First-principles data

DFT-r2SCAN run on monoclinic Ca3ScAlSb4 in P2_1 finished: net spin moment = 0.0 μB per atom
DFT-r2SCAN run on trigonal WRe3C2 in P3m1 finished: net spin moment = 0.0 μB per atom